{"formula": "beta-Si3N4", "sg": "P63/m", "case": "Si on N's site next to a vacancy of N, charge -1, spin 1/2, on the N site with 3 Si at a mean 1.74 Å and the N site with 3 Si at a mean 1.74 Å, about C1 symmetry, nucleus: N with 3 Si at 1.72 to 1.77 Å, 1.77 Å from the atom with the most spin", "xc": "PBEsol on HSE06 geometries", "remark": "this charge is never the stable one", "isotropic ¹⁴N hyperfine coupling a [MHz]": 15.3, "axial ¹⁴N hyperfine coupling b (A∥ = a + 2b) [MHz]": 3.13, "quadrupole coupling eQVzz/h of ¹⁴N [MHz]": -2.00, "net spin on the atom (in its Voronoi cell) [electrons]": 0.067}